Computed values

## Sc at the Σ13 (431)[-111] symmetric tilt grain boundary in bcc Mo, 0.99 solute atoms per nm²
DFT (PBEsol) results
remark: the same calculation in r2SCAN missed its lab check
minimum segregation energy over all sites, relative to the most stable bulk Mo site (negative if bound): -0.66 eV